Calculated properties

formula & space group & theory & result \\
\hline
BaCaCu & R-3m & r²SCAN & density 3.53 g/cm³; cohesive energy 2.71 eV/atom \\
LuAu$_{4}$ & I4/m, no. 87 & PBE & density 16.80 g/cm³; energy above competing phases -27 meV/atom; cohesive energy 3.85 eV/atom; states at Fermi level 0.29 per eV per atom \\